gaseous RhH(Me-amd)(SiH3)(CO), Me-amd: N,N'-dimethylacetamidinate; ωB97X-D3(BJ); molecular dipole moment: 4.15 D
pristine wurtzite ZnO(10-10), reaction Zn(acac)* + Hacac(g) → Zn(acac)2* + H* (on O) at a top Zn atom (originally bonded to 3 O), cell area 1.34 nm²; ωB97M-V//r2SCAN+rVV10 (remark: not checked against measurements; a state may be metastable; crowded by its periodic images); reaction energy of the ligand uptake step: -1.83 eV
gaseous TeH(NiPr2); PBE0-D3(BJ); Te-H internuclear separation (center-ligand): 1.678 Å; Te-N internuclear separation (center-ligand): 2.009 Å; intrinsic atomic orbital charge on the central Te: 0.32 e; Q_Bader of the central Te: 0.68 e
monoclinic (P21/c) Hf0.5Zr0.5O2 with Ti on 18.8% of the cation sites, stress-free, one quasi-random Hf13Zr13Ti6O64 cell; r2SCAN meta-GGA (remark: not checked against measurements); smallest pseudocubic lattice constant: 5.080 Å; intermediate pseudo-cubic cell parameter: 5.143 Å; pseudocubic long-axis length: 5.291 Å
Ga2O3 in the amorphous phase, O atom (bonded to 3 Ga; 3.62 Å from the defect) at an O vacancy holding one H (charge -1; as H on metal; the missing O was bonded to 3 Ga; nearest metals Ga at 1.1 Å, Ga at 1.6 Å, Ga at 2.5 Å, Ga at 3.1 Å and Ga at 3.4 Å); r2SCAN meta-GGA (remark: not checked against measurements; a learned potential made the glass; metals trap two of the electrons, and in HSE06 such forms are almost never as stable as charge +1; without the cell's charged background, about 0.2 eV higher per unit of positive charge; with the core hole its sign may differ); O 1s binding energy shift in the initial-state approximation, relative to the O mean in the pristine film: 0.33 eV; initial-state O 1s core-level binding energy shift relative to the same atom in the defect-free structure: 0.04 eV
aluminum interstitial in hydrogenated SiCN glass, 39 at.% hydrogen, defect charge +1, ensemble average over cells; HSE06 on r2SCAN geometries (remark: not checked against measurements; the glass is a bond-switching model; a lower path may be missing); migration barrier over 10 Å from the lowest-energy site: 3.44 eV
amorphous InGaZnO_x (In/Ga/Zn molar ratio 1/1/2), O atom (bonded to 1 In, 1 Ga and 1 Zn; 3.76 Å from the defect) at interstitial H (charge -1; as a hydroxyl; nearest metals In at 2.5 Å, In at 2.6 Å, In at 2.8 Å, Zn at 2.8 Å and Ga at 3.0 Å); LAK on r2SCAN geometries (remark: such values missed their lab check; a learned potential made the glass; metals trap two of the electrons, and in HSE06 such forms are almost never as stable as charge +1; includes a lasting rearrangement of the glass); ¹⁷O quadrupole coupling C_Q (eQV_zz/h): 4.14 MHz
V_O near the a-Al2O3/bixbyite-In2O3(001) interface, 4.7 Å into the bixbyite In2O3 from interface 1, at a site bonded to 4 In, Fermi level at the VBM of bixbyite In2O3, against O2 molecules; HISS (remark: one site in one model; not checked against measurements); formation energy (q = +2): -2.11 eV; formation energy (q = +1): 1.20 eV; formation energy (q = 0): 4.59 eV
SiO2 (amorphous, Si:OH = 6:1, model formula Si36O75H6), one NH3 molecule, at one supercell's bottleneck, ringed by 10 Si and 10 O atoms and centred 2.37 Å from the nearest atom of the empty host, with a closest H–O contact of 1.88 Å; transition-state theory on r2SCAN+rVV10 (remark: not checked against measurements; the glass is a bond-switching model; a lower path may be missing; uncertain by an order of magnitude or more; a real film may be far more permeable); decimal logarithm of the permeability P (mol m⁻¹ s⁻¹ Pa⁻¹) of that simulation cell in the dilute-gas limit at 200 °C: -18.4; decimal logarithm of the permeability P (mol m⁻¹ s⁻¹ Pa⁻¹) of that simulation cell in the dilute-gas limit at 400 °C: -17.5
Al on Ga's site with added H near the interface of amorphous HfO2 on amorphous InGa3Zn2O8, 1.1 Å into the amorphous InGa3Zn2O8 from interface 1; HISS (remark: one site in one model; shallow levels aren't counted); Fermi-level-independent charge state in the band gap of amorphous InGa3Zn2O8: 1 e
gas-phase dissociation pyrimidine → C4H3N2 (SMILES [c]1cncnc1) + H; r2SCAN-D4//ωB97X-D3(BJ) (remark: not checked against measurements); 0 K bond dissociation energy: 4.61 eV
polar orthorhombic (Pca21) ZrO2, biaxially strained (0%) (011) film, monodomain state, direction 1 the long axis and direction 3 the polar axis, with P measured from fluorite; r2SCAN+rVV10 (remark: not checked against measurements); C11: 379 GPa; C22: 389 GPa; C33: 375 GPa; C23: 126 GPa; C13: 111 GPa; C12: 148 GPa
gas-phase reaction Mo(MeCp)(CO)2(NO) + Si(OH)(NH2)3 → Mo(OSi(NH2)3)(CO)2(NO) + MeCpH, second reactant: a molecular model of a silanol on nitride; surface modeled: silicon nitride; MeCpH: 1-methylcyclopentadiene; ωB97X-D3(BJ); R_Mo–C (reacting bond in reactant 1): 2.33 Å; first-reactant Mayer bond order for the Mo–C bond that undergoes reaction: 1.75; Hirshfeld partial charge on the Mo atom of the first reactant: 0.35 e; length of the reacting H–O bond in the second reactant: 0.96 Å; Mayer bond order of the reacting H-O bond in the second reactant: 0.94
(010) face of orthorhombic NiSi (Pnma, b shortest), initially bare, with fluorine adsorbed at an areal density of 7.1 atoms nm⁻², cell area 1.13 nm²; r2SCAN+rVV10 (remark: a rebuilt layer, which a real surface needn't reach; from a provisional projection; the starting surface has a lower form); mean F-Si ICOHP for added F bonded to 1 Si: -8.07 eV; ICOBI_avg (F–Si) for added F with 1 F–Si bonds: 0.63
Sb-doped wurtzite GaN with Sb on 4.17% of cation sites, zero external stress, random alloy modelled by one Ga46Sb2N48 SQS; r2SCAN+rVV10; average Born effective charge of Ga perpendicular to the c axis: 2.67 e; mean BEC of Ga along c: 2.81 e; average Born effective charge of Sb perpendicular to the c axis: 2.90 e; mean BEC of Sb along c: 3.35 e; average Born effective charge of N perpendicular to the c axis: -2.68 e; mean BEC of N along c: -2.83 e
AlN, Na interstitial defect, in the energetically most favorable arrangement on its migration route; r2SCAN meta-GGA (remark: depends on the cell's size; not checked against measurements); relaxation volume (charge state +1, electron reservoir at the VBM): 10.1 Å^3; relaxation volume (charge state +1, electron reservoir at the CBM): 16.9 Å^3
amorphous phase of InGaZnO4 (3 K/ps quench), O atom (bonded to 3 In and 1 Ga; 3.76 Å from the defect) at an O vacancy (charge 0; the missing O was bonded to 2 In and 1 Ga; nearest metals Ga at 1.5 Å, In at 1.8 Å, In at 2.4 Å, Zn at 3.2 Å and Zn at 3.2 Å); r2SCAN meta-GGA (remark: such values missed their lab check; a learned potential made the glass); ¹⁷O quadrupole coupling C_Q (eQV_zz/h): -2.50 MHz; quadrupolar asymmetry parameter η_Q: 0.31
AlCl3 on the (110) surface of molybdenum; optB88-vdW//rev-vdW-DF2 (remark: the same calculation in rev-vdW-DF2 missed its lab check; some starts fell apart, so it may be short-lived); adsorption energy, with more negative values meaning stronger binding: -2.43 eV; E_form (ref. Al(s), HCl(g), H2(g)): -5.72 eV
free pair of neutral lithium atoms, ΔE = E_pair − ΣE_atom, lowest electronic state identified; scalar-relativistic LDA (remark: not checked against measurements); interaction energy ΔE_int at 2 Å: -0.405 eV; interaction energy ΔE_int at 2.2 Å: -0.754 eV
clean monoclinic HfO2(001), ordered monolayer of the carboxylic acid C11H5F17O2 (R-COOH → RCOO* + H*, R = 1H,1H,2H,2H-perfluorodecyl, H* on a surface anion), 1.9 molecules/nm², 1 per cell; r2SCAN+rVV10 on rev-vdW-DF2 geometries (remark: not checked against measurements; includes a rearrangement of the surface); SAM formation energy per molecule vs the unfunctionalized surface and gas-phase precursor (negative if exothermic): -3.95 eV
HCHO* → HCO* + H* on Rh(211); RPBE//rev-vdW-DF2; activation energy from the adsorbed reactant: 0.23 eV; apparent activation barrier, referenced to the gas-phase reactant: -0.60 eV
sublimation 1/3 Ga3(CH4N)3H6(s) → GaCH6N(g) (CH4N has SMILES C[NH-]), molecular crystal, space group Pna21, 4 formula units per primitive cell; r2SCAN-D4//rev-vdW-DF2 (remark: the same calculation in rev-vdW-DF2 missed its lab check on differences between like compounds); E_sub (no ZPE or thermal corrections): 148.0 kJ mol⁻¹; approximate solid-to-gas enthalpy change at 298 K (static energy change − 2RT): 143.1 kJ mol⁻¹
CH2CHCH2 on the (111) surface of copper; rev-vdW-DF2; nearest-neighbour C_ads–Cu_surf distance: 2.10 Å; d_max(C-H) within the adsorbate: 1.10 Å; d_max(C-C) within the adsorbate: 1.42 Å
electron-impact ion-pair formation from gas-phase VOCl giving VCl⁺ and O⁻; B2GP-PLYP-D3(BJ)//ωB97X-D3(BJ) (remark: not checked against measurements); thermochemical onset at 0 K: 12.68 eV
gaseous Zn(iPr)2; PBE0-D3(BJ); dipole moment μ: 0.30 D; HOMO level: -6.17 eV; theoretical H-L gap: 5.81 eV; zero-point vibrational energy (ZPVE): 485.9 kJ mol⁻¹; entropy at 298 K and standard pressure: 429 J/(mol K); harmonic vibrational frequency of the most intense IR band: 3002 1/cm
tetragonal P42/nmc Hf0.5Zr0.5O2, in-plane cell vectors of the polar phase's (101) plane scaled by -1% biaxial strain, own orientation of lowest energy, one special quasi-random Hf16Zr16O64 cell; r2SCAN+rVV10 (remark: not checked against measurements); smallest pseudocubic lattice constant: 4.989 Å; intermediate pseudo-cubic cell parameter: 5.080 Å; pseudocubic long-axis length: 5.199 Å
cubic Y2O3 (Ia-3, no. 206), Si incorporated on the Y sublattice, charge +1, C2 symmetry, local vibrational mode: the 2nd highest of 4; r2SCAN meta-GGA (remark: its lab check passed, but had no case like this); change in harmonic wavenumber when the defect's silicon-28 atom is replaced by silicon-30: -7.8 1/cm
amorphous Si2N2O (1.7 NH2/nm², 3.4 OH/nm², 3.4 NH/nm²), MoF6 adsorbed, supercell area of 1.18 nm²; transition-state theory on optB88-vdW//r2SCAN+rVV10 (remark: not checked against measurements; includes a surface proton's move; one patch of a glass that a learned potential made; the slab has a lower form); activation energy of non-dissociative desorption at 250 °C (Arrhenius): 1.07 eV; lg(k_des/s⁻¹), molecular desorption, T = 150 °C: 5.8; lg(k_des/s⁻¹), molecular desorption, T = 250 °C: 8.2; lg(k_des/s⁻¹), molecular desorption, T = 350 °C: 9.9; lg(k_des/s⁻¹), molecular desorption, T = 450 °C: 11.0
reaction GaCl2(AsH3)(g) + e⁻ → GaCl(AsH3)⁻(g) + Cl(g); r2SCAN-D4//ωB97X-D3(BJ) (remark: not checked against measurements); thermochemical onset at 0 K: 2.11 eV
amorphous Ta2O5 surface with an OH density of 4.7 nm⁻², Hf(NO3)4 adsorbed, supercell area of 1.27 nm²; ωB97M-V//r2SCAN+rVV10 (remark: not checked against measurements; one patch of a glass that a learned potential made; the slab has a lower form); molecular adsorption energy, E(surface + molecule) − E(surface) − E(molecule): -2.60 eV
amorphous InGaZnO_x (In/Ga/Zn molar ratio 4/2/3), Ga atom (bonded to 4 O at 1.81 to 1.90 Å), quenched structure 6, no defects; HSE06 on r2SCAN geometries (remark: such values missed their lab check; a learned potential made the glass; the sign means little, as η is near 1); ⁷¹Ga NMR quadrupolar coupling parameter C_Q: -20.0 MHz
(100) germanium with a 2×1 dimer reconstruction and every dimer atom singly F-terminated, etch step (*Ge)GeF3 + HF(g) → *GeH + GeF4(g) (HF breaking the last Ge-Ge back bond; once the site has reacted with 2 F2), in-plane cell area of 1.28 nm²; transition-state theory on rev-vdW-DF2//r2SCAN+rVV10 (remark: r2SCAN+rVV10 missed its lab check on barriers; a higher saddle may lie on the way); log10 of the rate of passage through the TS in s⁻¹ per free site from the gas-phase reactant at 1 Torr and 25 °C: -19.5; log10 of the rate of passage through the TS in s⁻¹ per free site from the gas-phase reactant at 1 Torr and 250 °C: -10.0; log10 of the rate of passage through the TS in s⁻¹ per free site from the gas-phase reactant at 1 Torr and 600 °C: -4.7; log10 of the forward rate constant (s⁻¹) at 25 °C, starting from the adsorbed reactant: -18.2; log10 of the forward rate constant (s⁻¹) at 250 °C, starting from the adsorbed reactant: -4.9; log10 of the forward rate constant (s⁻¹) at 600 °C, starting from the adsorbed reactant: 2.1